According to PBE+D3(BJ), Zr2S3Se in #156 has a hole effective mass mh* harmonically averaged over directions of 0.303 m_0.

According to r2SCAN+D3(BJ), AgSb2Au in Cmmm (at 4.5 GPa) has an electronic DOS in a window of about ±0.2 eV centered on the Fermi energy of 0.359 states/eV per atom and an average band velocity magnitude at EF of 13.00 10⁵ m/s.